First-principles data

formula & case & functional & remark & ⁷¹Ga quadrupole coupling constant (C_Q) [MHz] & asymmetry parameter η of the electric field gradient tensor \\
\hline
amorphous InGaZnO4 quenched at 270 K/ps & Ga atom (bonded to 4 O; 3.87 Å from the defect) at an O vacancy holding two H (charge +2; as one H on metal and a hydroxyl; the missing O was bonded to 1 In, 1 Ga and 2 Zn; nearest metals Ga at 1.8 Å, In at 2.1 Å, Zn at 2.4 Å, Zn at 2.5 Å and In at 3.5 Å) & r2SCAN & such values missed their lab check; a learned potential made the glass & 10.6 & 0.73 \\